DFT results

monoclinic Ba2Pd6SnSi (C2/m, #12) / DFT (r2SCAN) / plasma energy ħω_p: 3.21 eV / rms Fermi velocity ⟨v_F²⟩^(1/2): 4.58 ×10⁵ m/s / bulk resistivity × electron mean free path: 23.7 ×10⁻¹⁶ Ω m² / lowest Drude plasma frequency: 3.16 eV / ωp,max: 3.28 eV / product of resistivity and electron mean free path along the most favourable axis: 21.1 ×10⁻¹⁶ Ω m²
hexagonal CaHf2N3 (P63/mmc, #194) / DFT (r2SCAN) / G: 147 GPa / elastic modulus (E): 356 GPa / Poisson's ratio: 0.21 / volumetric mass density: 9.74 g/cc / bulk modulus: 205 GPa / universal anisotropy index A^U: 0.09